Simulation summary

ordered AlP0.4As0.4Sb0.2 [R3m, #160], C(P) (site 1 of 2), on 1 of 8 sublattice sites; HSE06 hybrid DFT (remark: doubtful); calculated max. energy gap near EF: 0.661 eV; total spin magnetic moment of the cell: 0.000 μB; highest spin moment of any atom: 0.000 μB